Computed values

With PET-MAD-S 1.6 (machine-learned potential), we obtain for the (110) surface of rock-salt ScN in Fm-3m (9.6 Å film) an E_surf of 2.98 J m⁻². Calculations on the (110) face of B1 SrTe (slab thickness = 9.4 Å) with vdW-DF (remark: doubtful: it includes the strain energy of another functional's geometry) yield an E_surf of 0.68 J m⁻².